Calculated properties

AlRh₄Mg₃ (P4/mmm, #123); PET-OMat-S (machine-learned potential); elastic constant C44 79.13 GPa; Poisson's ratio (Hill average) 0.271; longitudinal speed of sound in a polycrystal 5.489 km/s; transverse speed of sound in a polycrystal 3.077 km/s; elastic Debye temperature 415.8 K
SrCsSb (P4/nmm, #129); PET-OMat-S+D3(BJ) (machine-learned potential); elastic constant C44 5.04 GPa; Poisson's ratio (Hill average) 0.294; longitudinal speed of sound in a polycrystal 2.553 km/s; transverse speed of sound in a polycrystal 1.379 km/s; elastic Debye temperature 127.4 K
AgPt₂Zr (I4/mmm, #139); PET-OMat-S (machine-learned potential); elastic constant C44 96.36 GPa; Poisson's ratio (Hill average) 0.315; longitudinal speed of sound in a polycrystal 4.420 km/s; transverse speed of sound in a polycrystal 2.298 km/s; elastic Debye temperature 297.5 K
Sn₂GeSi (P4̄m2, #115); MACE-MPA-0 (machine-learned potential); elastic constant C44 29.57 GPa; Poisson's ratio (Hill average) 0.332; Vickers hardness (empirical estimate) 3.561 GPa; longitudinal speed of sound in a polycrystal 4.309 km/s; transverse speed of sound in a polycrystal 2.163 km/s; elastic Debye temperature 238.3 K